First-principles data

## Yb5Ni4Sn10 [No. 127]
r2SCAN meta-GGA results
N_5d(EF) of Yb in states/(eV·Yb atom): 0.39
N_4f(EF) of Yb in states/(eV·Yb atom): 1.35
N_3d(EF) of Ni in states/(eV·Ni atom): 0.41
N_5s(EF) of Sn in states/(eV·Sn atom): 0.047
N_5p(EF) of Sn in states/(eV·Sn atom): 0.29

## CsIn2I3 [No. 15]
r²SCAN+rVV10 results
formation enthalpy: -0.87 eV atom⁻¹